Simulation summary

Q: What does r2SCAN give for a Ni3Sn-type UPt$_{3}$(0001) slab (9.9-Å-thick slab) (remark: doubtful)?
A: The specific surface energy is 1.38 J/m^2.

Task: estimate the HSE06 result for Ca$_{4}$PdIn intermetallic [C2/c] (remark: doubtful: it includes the strain energy of another functional's geometry).
Answer: E$_{f}$ -0.47 eV atom⁻¹

Task: estimate the PBEsol result for a Sr-on-Ac substitution in RbNa$_{2}$AcI$_{6}$ (rubidium sodium actinium iodide) [R3] (1 in every 4 substituted).
Answer: total spin magnetic moment of the cell 1 μB and max. atomic spin moment m$_{s}$ 0.170 μB

Task: estimate the optPBE-vdW result for a La$_{2}$Pd$_{2}$SiAs(11$\bar{2}$0) slab [P$\bar{6}$m2] (8.6-Å-thick slab).
Answer: average DOS within approximately ±0.2 eV of the Fermi level 0.722 states/eV per atom

Q: What does r2SCAN+D3(BJ) give for a Ge-on-O substitution in rhombohedral BaTiO$_{3}$ [R3m] (1 in every 21 substituted)?
A: The calculated highest occupied to lowest unoccupied eigenvalue gap is 1.153 eV.

Task: estimate the r2SCAN result for an Al-on-Ta substitution in Ta$_{2}$O$_{5}$ (tantalum oxide) [Pmmn] (x_Al = 25%).
Answer: unit-cell parameter a 3.810 angstrom, b 12.70 angstrom, c-axis lattice parameter 3.846 angstrom, average distance from the dopant site to its 6 nearest neighbors 1.906 angstrom and change in average atomic volume -3.732 %

Q: What does HSE06 give for the (100) facet of LiFeCl$_{4}$ (lithium iron chloride) [I$\bar{4}$] (11.1-Å-thick slab)?
A: The VBM depth below vacuum is 8.95 eV.

Q: What does HSE06 give for neutral antisite S on the Se sublattice (site 3 of 3) in MgZn$_{7}$S$_{5}$Se$_{3}$ [P3m1] (cell size N$_{atoms}$ = 48)?
A: The calculated largest spacing between adjacent energy levels near the Fermi level is 2.713 eV and the calculated highest occupied to lowest unoccupied eigenvalue gap is 2.713 eV.

Q: What does HISS give for a Ga$_{2}$Al$_{3}$As$_{4}$Sb(010) slab [Imm2] (8.2-Å-thick slab)?
A: The electron affinity (EA) is 3.93 eV.

Task: estimate the HISS result for the (0001) surface of Mg3YCu3 [P63/m] (6.5 Å film) (remark: doubtful: it includes the strain energy of another functional's geometry).
Answer: specific surface energy 1.04 J/m^2

Q: What does r2SCAN give for the (100) facet of Zr$_{2}$PtSi$_{2}$ (zirconium platinum silicide) [P4/mbm] (9.5-Å-thick slab)?
A: The average DOS within approximately ±0.2 eV of the Fermi level is 0.474 states/eV per atom.

Task: estimate the LDA result for a Si$_{2}$C(110) slab [I4$_{1}$/amd] (4.6-Å-thick slab).
Answer: work function Φ 5.26 eV

Q: What does TM give for TaNbW$_{4}$Mo$_{10}$ intermetallic [P4/mmm]?
A: The average DOS within approximately ±0.4 eV of the Fermi level is 0.488 states/eV per atom and the formation energy referenced to the I4/mmm phases of NbW$_{2}$Mo$_{5}$ and TaW$_{2}$Mo$_{5}$ is -0.175 meV per atom.

Task: estimate the r2SCAN result for a La-on-Nb substitution in Nb$_{3}$S$_{4}$ (niobium sulfide) [P6$_{3}$/m] (x_La = 16.7%).
Answer: average DOS within approximately ±0.4 eV of the Fermi level 0.393 states/eV per atom

Q: What does HSE06 give for the (100) facet of Pt$_{4}$CuSn intermetallic [C2/m] (8.8-Å-thick slab)?
A: The calculated bandgap is 0.00 eV.

Q: What does HISS give for rock-salt InAs [Fm$\bar{3}$m]?
A: The average DOS within approximately ±0.4 eV of the Fermi level is 0.466 states/eV per atom.

Q: What does HSE06 give for the (0001) surface of Cs2CeCl6 [P-3m1] (6.0 Å film)?
A: The electron affinity (EA) is 4.38 eV.

Task: estimate the PBEsol result for a neutral vacant Gd site in GdPd$_{2}$O$_{4}$ (gadolinium palladium oxide) [I4$_{1}$/a] (cell size N$_{atoms}$ = 28) (remark: doubtful).
Answer: total spin magnetic moment of the cell 17.77 μB

Task: estimate the GAM result for the (100) surface of NiIn3 [P42/mnm] (10.1 Å film).
Answer: work function Φ 3.95 eV

Q: What does HSE06 give for a Lu-on-Ag substitution in Ag$_{2}$ZnSnS$_{4}$ (silver zinc tin sulfide) [I$\bar{4}$2m] (1 in every 8 substituted)?
A: The calculated largest spacing between adjacent energy levels near the Fermi level is 0.898 eV and the calculated highest occupied to lowest unoccupied eigenvalue gap is 0.000 eV.

Q: What does optB88-vdW give for CaCu$_{2}$Zn$_{3}$ intermetallic [P6/mmm]?
A: The average DOS within approximately ±0.4 eV of the Fermi level is 0.441 states/eV per atom.

Q: What does r2SCAN+D4+SOC give for the (100) surface of CuClI [P-1] (12.1 Å film) (remark: doubtful: it includes the strain energy of another functional's geometry)?
A: The specific surface energy is 0.32 J/m^2.

Q: What does r2SCAN give for O substituting for N (site 3 of 3) in Ga2NAs [Pm] (1 in 6)?
A: The unit-cell parameter a is 6.651 angstrom, the b is 3.495 angstrom, the c-axis lattice parameter is 8.688 angstrom, the average distance from the dopant site to its 4 nearest neighbors is 2.223 angstrom and the change in average atomic volume is 1.410 %.

Q: What does HSE06 give for a neutral interstitial B atom in Ag$_{6}$Zn$_{6}$Sn intermetallic [C2/m] (26-atom supercell, referenced to the pure elements) (remark: doubtful: it includes the strain energy of another functional's geometry)?
A: The formation energy E$_{f}$ is 2.34 eV.

Q: What does r2SCAN give for the (110) surface of Co2Pt2NiAl [P4mm] (3.8 Å film)?
A: The max. atomic spin moment m$_{s}$ is 2.267 μB.

Task: estimate the DD-r2SCANH result for a Ge-on-C substitution (site 3 of 3) in Ag$_{2}$CO$_{3}$ [P$\bar{6}$] (1 in every 6 substituted).
Answer: calculated largest spacing between adjacent energy levels near the Fermi level 2.740 eV and calculated highest occupied to lowest unoccupied eigenvalue gap 2.740 eV
When undoped Ag2CO3 (monoclinic, P21/m) is measured, the band gap is 2.5 eV.

Q: What does PBEsol give for Ta$_{3}$V$_{4}$Sn intermetallic [P4/mmm]?
A: The average DOS within approximately ±0.4 eV of the Fermi level is 1.163 states/eV per atom.

Task: estimate the r2SCAN result for the (010) facet of UCoGe (uranium cobalt germanide) [Pnma] (6.5-Å-thick slab).
Answer: average DOS within approximately ±0.2 eV of the Fermi level 0.912 states/eV per atom, spin polarization around the Fermi energy 40.88 % and max. atomic spin moment m$_{s}$ 2.130 μB

Q: What does PBEsol give for the (110) surface of SrAu3Sn2 [C2/m] (9.2 Å film)?
A: The average DOS within approximately ±0.2 eV of the Fermi level is 0.332 states/eV per atom.

Q: What does PBEsol+D3(BJ) give for an In$_{4}$N$_{3}$As(11$\bar{2}$0) slab [P3m1] (3.7-Å-thick slab)?
A: The electron affinity (EA) is 3.75 eV.

Task: estimate the HSE12 result for the (11$\bar{2}$0) facet of EuPdP (europium palladium phosphide) [P6$_{3}$/mmc] (6.2-Å-thick slab).
Answer: calculated bandgap 0.00 eV

Q: What does rVV10 give for a two-dimensional crystal of gamma-H$_{4}$NI (1 ML)?
A: The electron affinity (EA) is 2.54 eV.